Calculated properties

We ran r²SCAN+rVV10 on a gain peak (mostly the Si-H stretch of SiH bonded to three Si; the higher in wavenumber of 2 such) in the infrared difference spectrum (after less before, reacting groups only, field normal to the surface, 20 cm-1 line width) of the step N-H* + MoO2Cl2 → N-MoO2Cl* + HCl on dimerized Si(100)-(2×1) slab with one Si–NH2 and one Si–H bond per dimer (all Si–NH2 on the same side of the row) (1.2 nm² surface cell) (remark: the product may have lower forms) and found that its wave number (harmonic) is 2175 cm⁻¹.
We ran RPBE at r²SCAN's lattice on Si on Hf's site next to interstitial H in HfZrO4 in Pc (polar orthorhombic phase, Hf and Zr in alternate (001) planes, charge -1, C1 symmetry, local vibrational mode: the highest of 6, mainly a stretch of Si-H) and found that its wave number within the harmonic approximation is 2682 cm⁻¹.
We ran HSE06-D3(BJ) on the band of the rock of NH2 bonded to Si (one mode per cell) at the reacting site after the step N-H* + SiMe3Cl → N-SiMe2Cl* + CH4 on β-Si3N4(0001) with 6.0 NH2/nm² and 6.0 NH/nm² (1.5 nm² surface cell) (remark: such values missed their lab check in r2SCAN+rVV10; the product may have lower forms; less sure, as it couples to atoms that were held) and found that its wave number (harmonic) is 896 cm⁻¹.
When the band of the antisymmetric Hf-O stretch of O bonded to three Hf (mixed with the Hf-F stretch of F bonded to Hf; skeletal bend at Hf bonded to F and five O; one mode per cell) on a-HfO2 with an areal F density of 6.7 atoms nm⁻² (1.2 nm² surface cell) is calculated with PBEsol (remark: such values missed their lab check in r2SCAN+rVV10; one small patch, and a learned potential made the glass), the wave number (harmonic) is 680 cm⁻¹.
When the vacancy–H complex (V(O)–H(i)) in α-Al2O3 (charge -3, C1 symmetry, local vibrational mode: the 3rd highest of 3, a bend or wag of H across its bonds to Al and Al) is calculated with HSE06 at r²SCAN's lattice, the wave number within the harmonic approximation is 993 cm⁻¹.
When a gain peak (mostly the O-H stretch of OH bonded to Si) in the infrared difference spectrum (after less before, reacting groups only, field normal to the surface, 20 cm-1 line width) of the step Hf-O-H* + HfCl4 → Hf-O-HfCl3* + HCl (earlier: HfCl4 binds at O-H and loses Cl as HCl, then H2O replaces the grafted group's Cl with OH, releasing HCl (three times)) on alpha-cristobalite SiO2 (101) surface carrying 4.9 × 10¹⁴ single silanols/cm² (1.6 nm² surface cell) is calculated with r²SCAN+rVV10 (remark: such values missed their lab check in r2SCAN+rVV10; the product may have lower forms), the wave number (harmonic) is 3780 cm⁻¹.
We ran ωB97X-D3(BJ) on gaseous SnHI⁻ (doublet, anion of: hydridoiodotin) and found that its harmonic vibrational frequency of mode 1 of 3 (ascending order) is 160 cm⁻¹, its harmonic vibrational frequency of mode 2 of 3 (ascending order) is 520 cm⁻¹ and its harmonic vibrational frequency of mode 3 of 3 (ascending order) is 1631 cm⁻¹.
We ran HSE06 on In on Ge's site next to interstitial H in diamond-cubic Ge in Fd-3m (at the measured lattice, charge 0, Cs symmetry, local vibrational mode: the highest of 3, mainly a stretch of Ge-H) (remark: the cell may be too small; rough, as the stretch pulls hard on its neighbours) and found that its harmonic frequency calculated in the 64-atom host supercell with one k-point is 2063 cm⁻¹.